{"formula": "Cs4Ni2Te5S", "sg": "C2", "xc": "r2SCAN+rVV10", "shear modulus μ [GPa]": 6, "Young's modulus [GPa]": 16}
{"formula": "NbAs", "sg": "Pmmn", "case": "(001) surface", "xc": "PBEsol", "E_surf [J m-2]": 1.15}
{"formula": "trigonal B₄Cd₂Zr₃", "sg": "P3̄m1", "xc": "r2SCAN", "cell volume per atom [Å³ per atom]": 14.2}
{"formula": "cubic Ge₁₃K₃Si₄", "sg": "Fd3̄m", "xc": "r2SCAN", "bulk elastic modulus [GPa]": 48}
{"formula": "tetragonal GaRh₃Sb", "sg": "P4/nmm", "case": "interstitial helium atom (Heᵢ)", "xc": "r2SCAN", "remark": "in a cell of 20 atoms", "binding energy of a single interstitial He atom [eV]": -1.37, "effective volume of one added helium atom [Å³]": 3.4}
{"formula": "triclinic Ca₉CuLiNi₄O₃₂PbSi₈", "sg": "P1", "xc": "r2SCAN", "magnetization M [μB/atom]": 0.00}
{"formula": "orthorhombic CrIn₅Ti", "sg": "Cmmm", "xc": "r2SCAN", "shear modulus μ [GPa]": 33, "Young's modulus [GPa]": 85}
{"formula": "cubic Bi₃₀GeIn₃₂Te", "sg": "P4̄3m", "xc": "r2SCAN+rVV10", "shear modulus μ [GPa]": 17, "Young's modulus [GPa]": 44}
{"formula": "cubic AlCoNiZr", "sg": "F4̄3m", "xc": "r2SCAN", "bulk elastic modulus [GPa]": 158}
{"formula": "monoclinic MoO₆W", "sg": "P2₁/c", "xc": "HSE06", "computed smallest direct band-gap energy Eg,dir [eV]": 2.87}
{"formula": "monoclinic Hf₅N₂Zr₂(203̄) slab", "sg": "C2/m", "xc": "r2SCAN", "E_surf [J m-2]": 1.68}
{"formula": "tetragonal Cu₂GeRh₂Zn₂", "sg": "I4/mmm", "xc": "r2SCAN+rVV10", "formation energy [eV/atom]": -0.32}
{"formula": "hexagonal AgIn₂O₄Rb", "sg": "P6₃/mmc", "xc": "HSE06", "computed energy band gap [eV]": 2.18}
{"formula": "rhombohedral GaGeNi", "sg": "R3̄m", "xc": "r2SCAN", "cell volume per atom [Å³ per atom]": 14.9}
{"formula": "Y2TeO6", "sg": "P321", "xc": "r2SCAN", "self-trapping energy EST of a hole [eV]": 0.82, "hole polaron level above the VBM [eV]": 2.12}
{"formula": "triclinic Cd₇GdHg₇LiSe₈Te₈", "sg": "P1", "xc": "r2SCAN+rVV10", "cell volume per atom [Å³ per atom]": 31.0}
{"formula": "rhombohedral O₉Sc₄Sr₃", "sg": "R3", "xc": "r2SCAN", "cell volume per atom [Å³ per atom]": 13.7}
{"formula": "orthorhombic Al₂As₃In", "sg": "Cmc2₁", "case": "face: (1 0 0)", "xc": "a search for surface states (r2SCAN)", "computed portion of the bandgap spanned by surface states [eV]": 0.11, "computed in-gap extent of occupied surface states above the bulk VBM [eV]": 0.00, "computed band gap narrowing due to unoccupied surface states [eV]": 0.11}
{"formula": "AgBe2AlO4", "sg": "P-3m1", "case": "(10-12) surface", "xc": "r2SCAN+rVV10", "E_surf [J m-2]": 1.84}
{"formula": "tetragonal GaNaSb₂", "sg": "P4₂/mnm", "xc": "r2SCAN+rVV10", "density [g/cm³]": 4.55, "decomposition energy ΔEd (compound minus competing phases) [meV atom⁻¹]": 79, "cohesive energy per atom [eV/atom]": 2.68}
{"formula": "Pd3As2P4", "sg": "Pbca", "xc": "r2SCAN", "formation energy [eV/atom]": -0.36}
{"formula": "tetragonal AgCaN", "sg": "I4/mmm", "xc": "r2SCAN", "cell volume per atom [Å³ per atom]": 18.4}
{"formula": "tetragonal Bi₂NiTi₄(110) slab", "sg": "I4/mcm", "case": "slab: large", "xc": "learned potential, on a structure that it relaxed and DFT didn't", "oxygen adsorption energy predicted by a machine-learning interatomic potential on a structure optimised by the potential rather than by DFT [eV]": -2.88}
{"formula": "monoclinic Cu₉Ga₂IrNiPt₃", "sg": "Pm", "xc": "r2SCAN+rVV10", "formation energy [eV/atom]": -0.17}